First-principles data

orthorhombic Ca-Mg-Al compound CaMg$_2$Al$_{20}$ (Pmma)
functional: the learned potential PET-MAD, at its own relaxed structure and not DFT's
mean atomic volume of the MLFF-optimized structure: 17.42 Å^3/atom
formation energy ΔE$_f$ with structures relaxed and evaluated by a machine-learned interatomic potential: -0.015 eV/atom
machine-learned force field energy above the hull of competing phases at MLFF-optimised geometries: 36 meV/atom

I-WCu$_2$S$_4$, (001) surface plane
functional: HSE06, with the vacuum from r²SCAN+rVV10
IP_HSE06: 6.26 eV
HSE06 electron affinity of the most stable surface: 4.00 eV